Simulation summary

crystal  case  method  remark  log10 of the uptake rate ratio of Cu(111) to SiO2 at 250 °C
bare copper(111) versus amorphous SiO2, OH coverage 4.1 nm⁻²  initial uptake of tetrakis(dimethylamido)hafnium after the inhibitor 2,2,6,6-tetramethyl-3,5-heptanedione (enol) (100 Pa; a layer with a one-molecule gap in each cell wherever it stays), precursor pressure at the surface 10 Pa  transition-state theory on optB88-vdW//r2SCAN+rVV10 (no better than guessing on published processes)  r2SCAN+rVV10 missed its lab check on sticking probabilities; first steps on ideal surfaces, not a film's selectivity; one patch of a glass that a learned potential made; the slab has a lower form; this approach missed its lab check on selectivity; uptake on Cu(111) may be too high; uptake on SiO2 is rough  -2.5